{"compound": "Ba8AsN2", "space_group": "C2/m", "method": "r2SCAN+rVV10", "mean atoms-in-molecules (AIM) basin volume for Ba [Å³]": 60.1, "mean atoms-in-molecules (AIM) basin volume for As [Å³]": 51.1, "mean atoms-in-molecules (AIM) basin volume for N [Å³]": 26.1}
{"compound": "cubic Nb₃SrBa₄O₁₂", "space_group": "Im3̄m", "method": "DFT (r2SCAN)", "mean atoms-in-molecules (AIM) basin volume for Ba [Å³]": 23.0, "mean atoms-in-molecules (AIM) basin volume for Sr [Å³]": 13.9, "mean atoms-in-molecules (AIM) basin volume for Nb [Å³]": 9.4, "mean atoms-in-molecules (AIM) basin volume for O [Å³]": 13.8}
{"compound": "La4CNF2", "space_group": "P2/m", "method": "DFT (r2SCAN)", "mean atoms-in-molecules (AIM) basin volume for La [Å³]": 22.7, "mean atoms-in-molecules (AIM) basin volume for C [Å³]": 18.1, "mean atoms-in-molecules (AIM) basin volume for N [Å³]": 15.3, "mean atoms-in-molecules (AIM) basin volume for F [Å³]": 13.6}
{"compound": "trigonal ScZnRbCl₆", "space_group": "P3̄1c", "method": "r2SCAN+rVV10", "mean atoms-in-molecules (AIM) basin volume for Rb [Å³]": 28.5, "mean atoms-in-molecules (AIM) basin volume for Zn [Å³]": 10.3, "mean atoms-in-molecules (AIM) basin volume for Sc [Å³]": 9.6, "mean atoms-in-molecules (AIM) basin volume for Cl [Å³]": 31.6}
{"compound": "ScIr4B", "space_group": "P6/mmm", "method": "DFT (r2SCAN)", "mean atoms-in-molecules (AIM) basin volume for Sc [Å³]": 11.1, "mean atoms-in-molecules (AIM) basin volume for Ir [Å³]": 18.0, "mean atoms-in-molecules (AIM) basin volume for B [Å³]": 6.2}
{"compound": "Mg2NiH4", "space_group": "C2/c", "method": "DFT (r2SCAN)", "mean atoms-in-molecules (AIM) basin volume for Mg [Å³]": 6.0, "mean atoms-in-molecules (AIM) basin volume for Ni [Å³]": 18.4, "mean atoms-in-molecules (AIM) basin volume for H [Å³]": 9.0}
{"compound": "Na2BaOsO5", "space_group": "Immm", "method": "DFT (r2SCAN)", "mean atoms-in-molecules (AIM) basin volume for Na [Å³]": 8.4, "mean atoms-in-molecules (AIM) basin volume for Ba [Å³]": 23.5, "mean atoms-in-molecules (AIM) basin volume for Os [Å³]": 9.7, "mean atoms-in-molecules (AIM) basin volume for O [Å³]": 14.8}
{"compound": "Sc2Mn3Co", "space_group": "Cmcm", "method": "DFT (r2SCAN)", "mean atoms-in-molecules (AIM) basin volume for Sc [Å³]": 11.7, "mean atoms-in-molecules (AIM) basin volume for Mn [Å³]": 17.3, "mean atoms-in-molecules (AIM) basin volume for Co [Å³]": 18.8}
{"compound": "tetragonal Pt₂HfSc₂", "space_group": "P4/mbm", "method": "DFT (r2SCAN)", "mean atoms-in-molecules (AIM) basin volume for Sc [Å³]": 10.9, "mean atoms-in-molecules (AIM) basin volume for Hf [Å³]": 19.8, "mean atoms-in-molecules (AIM) basin volume for Pt [Å³]": 28.1}
{"compound": "CuNiFe4O8", "space_group": "C2/m", "method": "r2SCAN+U", "mean atoms-in-molecules (AIM) basin volume for Cu [Å³]": 8.7, "mean atoms-in-molecules (AIM) basin volume for Ni [Å³]": 8.5, "mean atoms-in-molecules (AIM) basin volume for Fe [Å³]": 8.4, "mean atoms-in-molecules (AIM) basin volume for O [Å³]": 12.0}
{"compound": "tetragonal Ni₂Mg₂Ca", "space_group": "I4/mmm", "method": "DFT (r2SCAN)", "mean atoms-in-molecules (AIM) basin volume for Ca [Å³]": 14.6, "mean atoms-in-molecules (AIM) basin volume for Mg [Å³]": 7.7, "mean atoms-in-molecules (AIM) basin volume for Ni [Å³]": 32.2}
{"compound": "YbNiSi2", "space_group": "Cmcm", "method": "DFT (r2SCAN)", "mean atoms-in-molecules (AIM) basin volume for Yb [Å³]": 14.9, "mean atoms-in-molecules (AIM) basin volume for Ni [Å³]": 14.9, "mean atoms-in-molecules (AIM) basin volume for Si [Å³]": 17.1}
{"compound": "monoclinic GaCo", "space_group": "C2/m", "method": "DFT (r2SCAN)", "mean atoms-in-molecules (AIM) basin volume for Co [Å³]": 12.0, "mean atoms-in-molecules (AIM) basin volume for Ga [Å³]": 11.9}
{"compound": "monoclinic Ba₆As₂ON", "space_group": "P2₁/c", "method": "r2SCAN+rVV10", "mean atoms-in-molecules (AIM) basin volume for Ba [Å³]": 28.9, "mean atoms-in-molecules (AIM) basin volume for As [Å³]": 46.3, "mean atoms-in-molecules (AIM) basin volume for O [Å³]": 16.4, "mean atoms-in-molecules (AIM) basin volume for N [Å³]": 18.7}
{"compound": "TbCuSb2", "space_group": "P4/nmm", "method": "DFT (r2SCAN)", "mean atoms-in-molecules (AIM) basin volume for Tb [Å³]": 17.9, "mean atoms-in-molecules (AIM) basin volume for Cu [Å³]": 14.9, "mean atoms-in-molecules (AIM) basin volume for Sb [Å³]": 29.3}
{"compound": "tetragonal AuCu₄Y₅", "space_group": "P4/mmm", "method": "DFT (r2SCAN)", "mean atoms-in-molecules (AIM) basin volume for Y [Å³]": 16.5, "mean atoms-in-molecules (AIM) basin volume for Cu [Å³]": 25.0, "mean atoms-in-molecules (AIM) basin volume for Au [Å³]": 29.9}